Computed values

Si7C (Pm, #6), (100) in-plane biaxial strain of +3% / Tersoff (force field) / energy relative to the unstrained cell 22.88 meV/atom / mean in-plane stress, positive in tension 6.891 GPa
α-molybdenum ditelluride, +3% shear, axes [11-20] and [0001] / LDA / energy relative to the unstrained cell 1.857 meV/atom / shear stress 0.806 GPa
SmAg2Ge2 (I4/mmm, #139), (001) in-plane biaxial strain of -2% / MACE-MPA-0 (machine-learned potential) / energy relative to the unstrained cell 6.589 meV/atom / mean in-plane stress, positive in tension -2.674 GPa
Sb2PTe3 (Cm, #8), uniaxial strain ∥ [001]: -0.5% / rVV10 / energy relative to the unstrained cell 0.092 meV/atom / uniaxial stress, positive in tension -0.186 GPa